Compound & Symmetry & Case & Method & Remark & γ$_{surf}$ [J/m2] \\
\hline
(100) tetragonal B$_2$CLaPt$_2$ surface & I4/mmm, no. 139 & 3.8 Å film & PBEsol & - & 1.82 \\
(100) monoclinic In$_8$Sn$_3$ surface & C2/m, no. 12 & 15.3 Å film & HSE06 & doubtful: it includes the strain energy of another functional's geometry & 0.39 \\